Calculated properties

AgNiLa2 (R3m); HSE06 hybrid DFT; volume 28.3 Å³ per atom
AlCu6Ge (P-6m2); LDA (VWN); density of states within about 0.2 eV of the Fermi level 0.323 states/eV per atom
Al3As2Sb (P3m1), at 1 GPa; r2SCAN meta-GGA; lattice constant a 4.100 Å; lattice constant c 20.31 Å; density 3.959 g/cm³; mean distance to the nearest neighbour 2.494 Å; shortest distance from Sb to its first shell of neighbours 2.582 Å; longest distance from Sb to its first shell of neighbours 2.657 Å
Sn3Ca2As (Cm); GGA-PBEsol; density of states within about 0.4 eV of the Fermi level 0.422 states/eV per atom; highest zone-centre vibration of the computed cell 215.9 cm⁻¹; energy of mixing from CaSn2 and CaAs2 in the Cmcm structure 2.936 meV/atom
AlCaSiO4F (C2/c); GGA-PBEsol; mean electronic relative permittivity 2.967; long-wavelength refractive index (mean over directions) 1.723
Ti2HfN2 (C2/m); HSE06 hybrid DFT; calculated band gap 0.00 eV
AlSc5N6 (Pmmm); HSE06 hybrid DFT (remark: doubtful: it includes the strain energy of another functional's geometry); energy of formation -1.94 eV per atom
BiCu2LiS4 (I-42m); r2SCAN meta-GGA; density 4.680 g/cm³; mean distance to the nearest neighbour 2.337 Å; lattice constant a 5.504 Å; lattice constant c 11.04 Å; mean distance from Cu to its 4 nearest neighbours 2.282 Å; mean distance from Li to its 4 nearest neighbours 2.420 Å